DFT results

When Sr2CuO2ClBr (I4mm, no. 107) is calculated with DFT-HSE06, the DOS within ~0.2 eV of EF is 0.092 states/eV per atom.
We ran BEEF-vdW on TaV2Co5(100) (I4/mmm, no. 139) (5.4 Å slab) and found that its DOS within ~0.2 eV of EF is 1.342 states/eV per atom, its spin polarisation near the Fermi level is -21.75 % and its maximum local spin moment is 1.267 μ_B.
We ran vdW-DF3-opt1 on Ni2AlP(001) (P21/c, no. 14) (7.8 Å slab) and found that its DOS within ~0.2 eV of EF is 0.590 states/eV per atom.
We ran DFT-HSE06 on HfTiV2N4 (R3m, no. 160) and found that its DOS within ~0.2 eV of EF is 0.394 states/eV per atom.